Simulation summary

crystal  system  method  remark  result
amorphous SiOCN network in which 11% of the atoms are hydrogen (simulation cell Si$_{40}$O$_{40}$N$_{18}$C$_{10}$H$_{14}$)  reaction Si-N + NH3 → Si-NH2 + H-N of one molecule with one Si-N bond, at one 1.73 Å bond picked as typical, with the attacked Si bonded to 2 O, 1 N and 1 C, and the leaving N to 3 Si at angles of 116° and 118° to the bond  PBE0-D3(BJ) on r2SCAN+rVV10 geometries  the glass is a bond-switching model; the attacked bond doesn't fully break; a higher saddle may lie on the way  calculated gamma-point energy gap of the simulation cell at the TS geometry 6.28 eV
amorphous-phase TiO$_2$  reaction Ti-O + H2O → Ti-OH + H-O of one molecule with one Ti-O bond, at one 2.02 Å bond picked as typical, with the attacked Ti bonded to 6 O, and the leaving O to 3 Ti at angles of 101° and 138° to the bond  PBE0-D3(BJ) on r2SCAN+rVV10 geometries  a learned potential made the glass; the attacked bond doesn't fully break  calculated Γ-point electronic gap of the cell in the reaction's final state 4.76 eV
amorphous-phase Y$_2$O$_3$  reaction Y-O + H2O → Y-OH + H-O of one molecule with one Y-O bond, at one 2.32 Å bond picked for a low transition state, with the attacked Y bonded to 6 O, and the leaving O to 3 Y at angles of 96° and 131° to the bond  PBE0-D3(BJ) on r2SCAN+rVV10 geometries  a learned potential made the glass  calculated band gap at Γ of the host cell before the molecule is added 5.98 eV
amorphous SiCN:H dielectric whose H atomic fraction is 39% (represented by Si$_{36}$N$_{22}$C$_{28}$H$_{54}$)  reaction Si-H + NH3 → Si-NH2 + H2 of one molecule with one Si-H bond, at one 1.47 Å bond picked as typical, with the attacked Si bonded to 1 H and 3 N, and the leaving H to 1 Si  PBE0-D3(BJ) on r2SCAN+rVV10 geometries  the glass is a bond-switching model  calculated band gap at Γ of the host cell before the molecule is added 5.49 eV; calculated band gap E$_g$ of the simulation cell (Γ point, pre-reactive complex) 5.45 eV; calculated gamma-point energy gap of the simulation cell at the TS geometry 5.48 eV; calculated Γ-point electronic gap of the cell in the reaction's final state 5.41 eV